{"formula": "CsCuH2", "sg": "C2/c", "case": "temperature: 600, bands: hse06, doping: 21", "xc": "Boltzmann transport with scattering in proportion to the density of states (r²SCAN's bands fitted to HSE06's, with spin-orbit coupling)", "Seebeck coefficient with 10²¹ electrons per cm³ at 600 K, with scattering in proportion to the density of states [μV/K]": 24, "Seebeck coefficient with 10²¹ holes per cm³ at 600 K, with scattering in proportion to the density of states [μV/K]": 67}
{"formula": "Sc3C2Cl", "sg": "P-3m1", "case": "temperature: 600, doping: 21", "xc": "scattering in proportion to the density of states in r²SCAN with spin-orbit coupling", "Seebeck coefficient with 10²¹ electrons per cm³ at 600 K, with scattering in proportion to the density of states [μV/K]": -48, "Seebeck coefficient with 10²¹ holes per cm³ at 600 K, with scattering in proportion to the density of states [μV/K]": 165}